Simulation summary

Calculations on the gas-phase reaction AlEtCl2 → AlEtCl + Cl with PBE0-D3(BJ) yield a d(Al-Cl) to the leaving ligand in the reactant of 2.092 Å, a total Mayer-Wiberg bond order to the leaving ligand of 0.95, a relaxed force constant of the bond that breaks of 256 N/m, a total Bader charge of the departing ligand in the reactant complex of -0.82 e and an unrelaxed electronic dissociation energy of 493 kJ mol⁻¹.